{"compound": "ordered LaAl0.5Ga0.5", "space_group": "Cmcm", "method": "GGA-PBEsol", "density of states N(E) averaged over approximately EF ± 0.4 eV [states/eV per atom]": 0.653, "G_VRH [GPa]": 37.12, "Young's modulus E in the Hill approximation [GPa]": 92.35, "Γ-point frequency of the computational cell's topmost phonon branch [cm-1]": 297.8, "energy relative to the composition-weighted average of LaAl and LaGa in their Cmcm forms [meV/atom]": -28.70, "Poisson's ratio νH in the Hill approximation": 0.244}
{"compound": "BaCu4P2", "space_group": "R-3m", "method": "r²SCAN", "density of states N(E) averaged over approximately EF ± 0.4 eV [states/eV per atom]": 0.241}
{"compound": "Zr3InN2", "space_group": "P63/mmc", "method": "GAM", "density of states N(E) averaged over approximately EF ± 0.4 eV [states/eV per atom]": 0.472}
{"compound": "TiPtSi", "space_group": "P63mc", "system": "neutral antisite Ti on the Si sublattice, supercell size: 36 atoms", "method": "GGA-PBEsol", "density of states N(E) averaged over approximately EF ± 0.4 eV [states/eV per atom]": 0.555}
{"compound": "Nb2MoCu", "space_group": "P4/mmm", "method": "r2SCAN+D3(BJ)-ATM", "density of states N(E) averaged over approximately EF ± 0.4 eV [states/eV per atom]": 0.724}
{"compound": "Ca2AgGa3Al4", "space_group": "P-4m2", "system": "neutral Ag-on-Ca antisite, 30-atom cell", "method": "r²SCAN", "density of states N(E) averaged over approximately EF ± 0.4 eV [states/eV per atom]": 0.256}
{"compound": "AgFeRh4AlGa", "space_group": "I-4m2", "method": "HSE06", "density of states N(E) averaged over approximately EF ± 0.4 eV [states/eV per atom]": 0.248, "spin polarization around the Fermi energy [%]": -29.25, "largest on-site spin moment [μ_B]": 3.689}
{"compound": "Y3CuZn2", "space_group": "P4/mmm", "method": "r2SCAN+D3(BJ)", "density of states N(E) averaged over approximately EF ± 0.4 eV [states/eV per atom]": 0.721}
{"compound": "Ti4RuAlN2", "space_group": "P-6m2", "system": "substitutional Ir on the Ru site, sublattice concentration 1/4", "method": "MS0", "density of states N(E) averaged over approximately EF ± 0.4 eV [states/eV per atom]": 0.515}
{"compound": "Yb4Os7Ge6", "space_group": "Im-3m", "system": "neutral B interstitial, supercell size: 34 atoms", "method": "r2SCAN+SOC", "density of states N(E) averaged over approximately EF ± 0.4 eV [states/eV per atom]": 1.991}
{"compound": "InAl3N3As", "space_group": "Pm", "system": "substitutional Se on the As site, sublattice concentration 1/4", "method": "LDA", "density of states N(E) averaged over approximately EF ± 0.4 eV [states/eV per atom]": 0.100}
{"compound": "In5Ga2Sb7", "space_group": "F222", "system": "Cd substituting for In (site 2 of 3), 10% Cd", "method": "r²SCAN", "remark": "doubtful: the cells may differ in a second way, such as a distortion that only some of them made, so their differences needn't come from the stated change", "density of states N(E) averaged over approximately EF ± 0.4 eV [states/eV per atom]": 0.393}